DFT results

We ran transition-state theory on optB88-vdW//r2SCAN+rVV10 on the reaction [CHO2]* + Mo(CO)6 → [CHO2]Mo(CO)5* + CO at a full inhibitor layer of HCOOH (bound by HCOOH + OH* → CHO2* + H2O; 4.5 per nm²), less one molecule per cell, on amorphous Al2O3 with 7.2 OH per nm² (1.11 nm² cell, gas at 10 Pa) (remark: not checked against measurements; an unconfirmed saddle; one patch of a glass that a learned potential made; the slab has a lower form; with estimated vibrations) and found that its Arrhenius activation energy at 250 °C, relative to the adsorbed state is 1.33 eV, its log10 of the forward rate constant from the adsorbed state (s⁻¹) at 250 °C is -0.5, its common logarithm of the rate coefficient for the reverse process (per second) at 250 °C is 7.7 and its lg of the reactive collision probability at the surface at 250 °C is -10.2.

We ran transition-state theory on r2SCAN+rVV10 on the reaction Hf(NMe2)4 → C8H23HfN4* + H* (by C-H scission; Hf(NMe2)4 = tetrakis(dimethylamido)hafnium) at a full inhibitor layer of 1,3-dimethylimidazol-2-ylidene (bound by IMe → C5H7N2* + ½ H2; 3.4 per nm²), less one molecule per cell, on W(110) (clean surface) (surface cell area 1.48 nm², p = 10 Pa) (remark: not checked against measurements; with estimated vibrations) and found that its Arrhenius activation energy at 250 °C, relative to the adsorbed state is 0.49 eV, its log10 of the prefactor of the reaction from the adsorbed state in s⁻¹ at 250 °C is 8.5, its log10 of the forward rate constant from the adsorbed state (s⁻¹) at 250 °C is 3.8, its common logarithm of the rate coefficient for the reverse process (per second) at 250 °C is 2.4 and its lg of the reactive collision probability at the surface at 250 °C is -6.4.

When the reaction [C4H9S]* + ZrCl4 → Cl* + [C4H9S]ZrCl3* at a full inhibitor layer of butanethiol (bound by BuSH → C4H9S* + ½ H2; 5.6 per nm²), less one molecule per cell, on pristine TiN(100) (surface cell area 1.78 nm², p = 10 Pa) is calculated with transition-state theory on r2SCAN+rVV10 (remark: not checked against measurements; from a constrained structure, not a true saddle; its electronic state is in doubt; the reference layer relaxed to a lower form; with estimated vibrations), the Arrhenius activation energy at 250 °C, relative to the adsorbed state is 1.02 eV, the log10 of the prefactor of the reaction from the adsorbed state in s⁻¹ at 250 °C is 11.2 and the log10 of the forward rate constant from the adsorbed state (s⁻¹) at 250 °C is 1.3.

We ran transition-state theory on rev-vdW-DF2//r2SCAN+rVV10 on the reaction nPrCOOH → C4H7O2* + H* (by O-H scission; nPrCOOH = butanoic acid) on Ru(0001) (clean surface) (surface cell area 1.01 nm², p = 10 Pa) (remark: this method missed its lab check on sticking probabilities; with estimated vibrations) and found that its Arrhenius activation energy at 250 °C, relative to the adsorbed state is 0.23 eV, its log10 of the forward rate constant from the adsorbed state (s⁻¹) at 250 °C is 10.9, its common logarithm of the rate coefficient for the reverse process (per second) at 250 °C is 1.0 and its lg of the reactive collision probability at the surface at 250 °C is 0.0.

When the reaction MoO2Cl2 → MoO2Cl* + Cl* at a full inhibitor layer of 1-hexyne (bound by BuCCH → C6H9* + ½ H2; 5.9 per nm²) on Mo(110) (clean surface) (surface cell area 1.54 nm², p = 10 Pa) is calculated with transition-state theory on optB88-vdW//r2SCAN+rVV10 (remark: not checked against measurements; from a constrained structure, not a true saddle; the inhibitors move aside, over an unknown barrier; the top may be a constrained point on the way into the layer; with estimated vibrations), the Arrhenius activation energy at 400 °C, relative to the adsorbed state is 2.29 eV, the log10 of the forward rate constant from the adsorbed state (s⁻¹) at 400 °C is -5.3, the common logarithm of the rate coefficient for the reverse process (per second) at 400 °C is 1.6 and the log10 of forward reaction events per site per second at 400 °C, disregarding the reverse reaction is -14.7.

When the reaction O-H* + Ru(acac)3 → O-Ru(acac)2* + Hacac (Ru(acac)3 = tris(acetylacetonato)ruthenium) at a full inhibitor layer of bis(dimethylamino)dimethylsilane (bound by SiMe2(NMe2)2 + H* → SiC4H12N* + C2H7N; 2.1 per nm²), less one molecule per cell, on amorphous SiO₂ with 4.1×10¹⁴ OH/cm² (surface cell area 1.45 nm², p = 10 Pa) is calculated with transition-state theory on HSE06-D3(BJ)//r2SCAN+rVV10 (remark: not checked against measurements; one patch of a glass that a learned potential made; the reference layer relaxed to a lower form; the slab has a lower form; with estimated vibrations), the Arrhenius activation energy at 250 °C, relative to the adsorbed state is 1.31 eV, the log10 of the forward rate constant from the adsorbed state (s⁻¹) at 250 °C is -2.0, the common logarithm of the rate coefficient for the reverse process (per second) at 250 °C is 7.1, the E_A (Arrhenius) for volatile product desorption at 250 °C is 1.02 eV, the log10(k_des/s⁻¹) of the gaseous product at 250 °C is 7.8 and the lg of the reactive collision probability at the surface at 250 °C is -9.6.

When the reaction N-H* + Si2Cl6 → N-Si(SiCl3)Cl2* + HCl on amorphous Si₃N₄ with 4.3×10¹⁴ cm⁻² NH₂ and 4.3×10¹⁴ cm⁻² NH (surface cell area 1.16 nm², p = 10 Pa) is calculated with transition-state theory on optB88-vdW//r2SCAN+rVV10 (remark: r2SCAN+rVV10 missed its lab check on sticking probabilities; includes a surface proton's move; its edge-sharing tetrahedra may be unusually reactive; one patch of a glass that a learned potential made; the slab has a lower form), the Arrhenius activation energy at 250 °C, relative to the adsorbed state is 0.64 eV and the log10 of the forward rate constant from the adsorbed state (s⁻¹) at 250 °C is 6.4.

When the reaction [C4H9S]* + MoCl5 → Cl* + [C4H9S]MoCl4 at a full inhibitor layer of butanethiol (bound by BuSH + OH* → C4H9S* + H2O; 4.1 per nm²) on model native oxide of W: a-WO₃, 4.1 OH nm⁻² (surface cell area 1.46 nm², p = 10 Pa) is calculated with transition-state theory on r2SCAN+rVV10 (remark: not checked against measurements; a lower path may exist; an unconfirmed saddle; one patch of a glass that a learned potential made; with estimated vibrations), the Arrhenius activation energy at 400 °C, relative to the adsorbed state is 0.98 eV, the log10 of the prefactor of the reaction from the adsorbed state in s⁻¹ at 400 °C is 12.5, the log10 of the forward rate constant from the adsorbed state (s⁻¹) at 400 °C is 5.1 and the lg of the reactive collision probability at the surface at 400 °C is -7.5.

We ran transition-state theory on rev-vdW-DF2//r2SCAN+rVV10 on the reaction C5H7O2* + H2 → Hacac + H* at a full inhibitor layer of acetylacetone (enol) (bound by Hacac + OH* → C5H7O2* + H2O; 2.0 per nm²) on amorphous TiO₂ with 4.1×10¹⁴ OH/cm² (surface cell area 1.46 nm², p = 10 Pa) (remark: r2SCAN+rVV10 missed its lab check on layers' densities and losses; one patch of a glass that a learned potential made) and found that its Arrhenius activation energy at 250 °C, relative to the adsorbed state is 1.53 eV, its log10 of the forward rate constant from the adsorbed state (s⁻¹) at 250 °C is -3.4, its E_A (Arrhenius) for volatile product desorption at 250 °C is 0.56 eV, its log10(k_des/s⁻¹) of the gaseous product at 250 °C is 12.7 and its lg of the reactive collision probability at the surface at 250 °C is -17.6.

We ran transition-state theory on r2SCAN+rVV10 on the reaction N-H* + Mo(NMe2)4 → N-Mo(NMe2)3* + HNMe2 (Mo(NMe2)4 = tetrakis(dimethylamido)molybdenum) on AlN(0001) surface terminated by NH₂ on three quarters of the top Al and by NH₃ on the remaining quarter (surface cell area 1.00 nm², p = 10 Pa) (remark: this method missed its lab check on sticking probabilities; a lower path may exist; crowded by its periodic images; its electronic state is in doubt; the polar slab has an unscreened field) and found that its Arrhenius activation energy at 250 °C, relative to the adsorbed state is 1.56 eV, its log10 of the prefactor of the reaction from the adsorbed state in s⁻¹ at 250 °C is 9.0, its log10 of the forward rate constant from the adsorbed state (s⁻¹) at 250 °C is -6.0 and its lg of the reactive collision probability at the surface at 250 °C is -18.0.

When the reaction PCl3 → PCl2* + Cl* on amorphous HfO₂ with 6.7×10¹⁴ OH/cm² (surface cell area 1.19 nm², p = 10 Pa) is calculated with transition-state theory on ωB97M-V//r2SCAN+rVV10 (remark: r2SCAN+rVV10 missed its lab check on sticking probabilities; an unconfirmed saddle; one patch of a glass that a learned potential made; other bonds change too; with estimated vibrations), the Arrhenius activation energy at 250 °C, relative to the adsorbed state is 0.44 eV, the log10 of the forward rate constant from the adsorbed state (s⁻¹) at 250 °C is 6.6, the common logarithm of the rate coefficient for the reverse process (per second) at 250 °C is -4.8 and the log10 of forward reaction events per site per second at 250 °C, disregarding the reverse reaction is 1.9.

When the reaction [C4H9O3P]H* + MoCl5 → [C4H9O3P]MoCl4* + HCl at a full inhibitor layer of butylphosphonic acid (bound by BuPO3H2 → PC4H10O3* + H*; 3.8 per nm²) on bare C54-phase TiSi₂(001) (surface cell area 1.57 nm², p = 10 Pa) is calculated with transition-state theory on optB88-vdW//r2SCAN+rVV10 (remark: not checked against measurements; each molecule is taken to wait as the bound ion; from a constrained structure, not a true saddle; the adsorbed precursor is ionized, so this holds only at about one per cell; the constraint may raise the top; the products lie above the transition state; the slab has a lower form; with estimated vibrations), the Arrhenius activation energy at 400 °C, relative to the adsorbed state is 1.36 eV and the log10 of the forward rate constant from the adsorbed state (s⁻¹) at 400 °C is 0.5.

When the reaction Mo(CO)5* + H2 → Mo(CO)5(H2) (which leaves the surface) on hydroxylated monoclinic ZrO2(-111), with 4.5 bridging OH per nm², carrying the product of Mo(CO)6 → Mo(CO)5* + CO (1.33 nm² cell, gas at 10 Pa) is calculated with transition-state theory on r2SCAN+rVV10 (remark: not checked against measurements), the Arrhenius activation energy at 250 °C, relative to the adsorbed state is 0.97 eV, the log10 of the prefactor of the reaction from the adsorbed state in s⁻¹ at 250 °C is 12.5, the log10 of the forward rate constant from the adsorbed state (s⁻¹) at 250 °C is 3.1, the common logarithm of the rate coefficient for the reverse process (per second) at 250 °C is 10.2, the E_A (Arrhenius) for volatile product desorption at 250 °C is 0.62 eV and the log10(ν_des / s⁻¹) of the gaseous product at 250 °C is 18.2.

When the reaction HfCp2Cl2 → Hf(C5H5)Cl2* + C5H5* (HfCp2Cl2 = dichlorobis(cyclopentadienyl)hafnium) on Cu(111) (clean surface) (surface cell area 0.88 nm², p = 10 Pa) is calculated with transition-state theory on r2SCAN+rVV10 (remark: this method missed its lab check on sticking probabilities; a higher saddle may lie on the way; crowded by its periodic images; the saddle covers only part of the step), the Arrhenius activation energy at 250 °C, relative to the adsorbed state is 0.75 eV, the log10 of the prefactor of the reaction from the adsorbed state in s⁻¹ at 250 °C is 12.4, the log10 of the forward rate constant from the adsorbed state (s⁻¹) at 250 °C is 5.3, the common logarithm of the rate coefficient for the reverse process (per second) at 250 °C is 2.4 and the log10 of forward reaction events per site per second at 250 °C, disregarding the reverse reaction is 0.8.

When the reaction Hacac → acac* + H* (by O-H scission; Hacac = acetylacetone (enol)) on Pt(111) (clean surface) (surface cell area 1.07 nm², p = 10 Pa) is calculated with transition-state theory on optB88-vdW//r2SCAN+rVV10 (remark: r2SCAN+rVV10 missed its lab check on sticking probabilities; its electronic state is in doubt), the Arrhenius activation energy at 250 °C, relative to the adsorbed state is 0.52 eV, the log10 of the forward rate constant from the adsorbed state (s⁻¹) at 250 °C is 9.8, the common logarithm of the rate coefficient for the reverse process (per second) at 250 °C is 11.4 and the lg of the reactive collision probability at the surface at 250 °C is -0.1.

When the reaction [C2H5O]* + Ru(EtCp)2 → EtCp* + [C2H5O]Ru(EtCp) (Ru(EtCp)2 = bis(ethylcyclopentadienyl)ruthenium) at a full inhibitor layer of ethanol (bound by EtOH + OH* → C2H5O* + H2O; 4.7 per nm²) on amorphous Ta₂O₅ with 4.7×10¹⁴ OH/cm² (surface cell area 1.27 nm², p = 10 Pa) is calculated with transition-state theory on optB88-vdW//r2SCAN+rVV10 (remark: not checked against measurements; from a constrained structure, not a true saddle; one patch of a glass that a learned potential made; the products lie above the transition state; the slab has a lower form; with estimated vibrations), the Arrhenius activation energy at 250 °C, relative to the adsorbed state is 2.69 eV, the log10 of the forward rate constant from the adsorbed state (s⁻¹) at 250 °C is -13.9 and the lg of the reactive collision probability at the surface at 250 °C is -25.0.

When the reaction OH* + Hacac → acac* + H2O (Hacac = acetylacetone (enol)) on a-MoO₃ with 4.1 OH/nm² (Mo native oxide model) (surface cell area 1.46 nm², p = 10 Pa) is calculated with transition-state theory on HSE06-D3(BJ)//r2SCAN+rVV10 (remark: r2SCAN+rVV10 missed its lab check on sticking probabilities; a structure isn't fully relaxed; one patch of a glass that a learned potential made), the Arrhenius activation energy at 250 °C, relative to the adsorbed state is 0.07 eV and the log10 of the forward rate constant from the adsorbed state (s⁻¹) at 250 °C is 12.2.

We ran transition-state theory on rev-vdW-DF2//r2SCAN+rVV10 on the reaction [C2H3O2]* + HfCl4 → Cl* + [C2H3O2]HfCl3* at a full inhibitor layer of acetic acid (bound by AcOH → C2H3O2* + ½ H2; 6.8 per nm²), less one molecule per cell, on Co(0001) (clean surface) (surface cell area 1.47 nm², p = 10 Pa) (remark: not checked against measurements; from a constrained structure, not a true saddle; with estimated vibrations) and found that its Arrhenius activation energy at 250 °C, relative to the adsorbed state is 0.41 eV, its log10 of the forward rate constant from the adsorbed state (s⁻¹) at 250 °C is 9.2, its common logarithm of the rate coefficient for the reverse process (per second) at 250 °C is 10.7 and its log10 of forward reaction events per site per second at 250 °C, disregarding the reverse reaction is 4.1.